Calculated properties

At the HSE03 level, SrCuGe (P6_3/mmc, hexagonal) shows a density of electronic states g(E) within roughly 0.2 eV on either side of the Fermi level of 0.558 states/eV per atom.
According to PBEsol+SOC, cubic Laves phase YbCo2 (biaxially strained by +1% in the (001) plane) (remark: 4f moments left out) has a density of electronic states g(E) within roughly 0.2 eV on either side of the Fermi level of 1.405 states/eV per atom, a largest on-site spin moment of 1.358 Bohr magnetons and a largest absolute orbital contribution to an atom's magnetic moment of 0.108 Bohr magnetons.